Computed values

* gaseous RuF2(OH)⁺, cation of: difluoro(hydroxo)ruthenium: ωB97M-V//ωB97X-D3(BJ) ground state multiplicity M 3
* gaseous CoCp(CO)(NH3), name: ammine(carbonyl)(cyclopentadienyl)cobalt: ωB97M-V//ωB97X-D3(BJ) (remark: a ground state's spin is unsure) ground state multiplicity M 3
* gaseous SnH2(CF3)⁻, anion of: dihydrido(trifluoromethyl)tin: ωB97M-V//ωB97X-D3(BJ) ground state multiplicity M 1
* gaseous VCl3(OH): ωB97M-V//PBE0-D3(BJ) electronic ground-state spin multiplicity 2
* gaseous Ni(acac)2⁻, anion of: bis(acetylacetonato)nickel: ωB97M-V//ωB97X-D3(BJ) ground state multiplicity M 2
* gaseous Sb(NH2), name: amidoantimony: ωB97M-V//ωB97X-D3(BJ) (remark: a ground state's spin is unsure) ground state multiplicity M 3
* gaseous IrMeCl⁺, cation of: chloro(methyl)iridium: ωB97M-V//ωB97X-D3(BJ) ground state multiplicity M 3
* gaseous FeCp(CO)⁺, cation of: carbonyl(cyclopentadienyl)iron: ωB97M-V//ωB97X-D3(BJ) (remark: a ground state's spin is unsure) ground state multiplicity M 5
* gaseous SnF(NH2), name: amidofluorotin: ωB97M-V//ωB97X-D3(BJ) ground state multiplicity M 1
* gaseous ReO2F⁻, anion of: fluorodioxorhenium: ωB97M-V//ωB97X-D3(BJ) ground state multiplicity M 2
* gaseous W(OMe)5: ωB97M-V//PBE0-D3(BJ) electronic ground-state spin multiplicity 2
* gaseous GaHCl⁻, anion of: chlorohydridogallium: ωB97M-V//ωB97X-D3(BJ) ground state multiplicity M 1
* gaseous WFCl, name: chlorofluorotungsten: ωB97M-V//ωB97X-D3(BJ) (remark: a ground state's spin is unsure) ground state multiplicity M 3
* gaseous TaCl(NH2), name: amidochlorotantalum: ωB97M-V//ωB97X-D3(BJ) (remark: a ground state's spin is unsure; spin-contaminated) ground state multiplicity M 2
* gaseous InMe(dmp)⁻, anion of: (3-dimethylaminopropyl)(methyl)indium: ωB97M-V//ωB97X-D3(BJ) ground state multiplicity M 1
* gaseous RuS3⁻, anion of: ruthenium trisulfide: ωB97M-V//ωB97X-D3(BJ) ground state multiplicity M 2